Calculated properties

When the reaction CH3C* → CH2C* + H* on Ir(100) is calculated with harmonic transition-state theory on rev-vdW-DF2 (remark: this method missed its lab check on barriers), the log10 kf(200 °C) in s⁻¹ is 4.9, the log10 kf(300 °C) in s⁻¹ is 6.2, the log10 kf(400 °C) in s⁻¹ is 7.1 and the 300 °C reverse rate constant per site at unit coverages, log10(k/s⁻¹) is 6.7.
We ran harmonic transition-state theory on r2SCAN+rVV10//rev-vdW-DF2 on the decomposition of surface-bound MoO2F2 to surface-bound MoO2F and F on Mo(110) with 7.1 coadsorbed CH3 per nm² (periodic surface cell of 1.12 square nanometres) (remark: the same calculation in rev-vdW-DF2 missed its lab check on clean surfaces' barriers; the barrier may be too high, as the path starts above the reactants' lowest state; the saddle has no imaginary mode on a rigid slab; may be too fast, as any rise to the separated fragments isn't counted) and found that its log10 kf(200 °C) in s⁻¹ is 3.4, its log10 kf(300 °C) in s⁻¹ is 5.1, its log10 kf(400 °C) in s⁻¹ is 6.3 and its common logarithm of the reaction probability per surface collision from the gas phase at 300 °C, layer blocking not included is 0.0.
We ran harmonic transition-state theory on optB88-vdW//rev-vdW-DF2 on the reaction Ru(hfac)2(CO)2* → Ru(hfac)(CO)2* + hfac* on Ru(0001) precovered with 0.6 hfac per nm² (1.59 nm² cell, hfac: hexafluoroacetylacetonate) (remark: the same calculation in rev-vdW-DF2 missed its lab check on clean surfaces' barriers; an adsorbed state may be short-lived; DFT didn't follow the whole path; may be too fast, as any rise to the separated fragments isn't counted) and found that its log10 kf(200 °C) in s⁻¹ is 1.6, its log10 kf(300 °C) in s⁻¹ is 3.8 and its log10 kf(400 °C) in s⁻¹ is 5.3.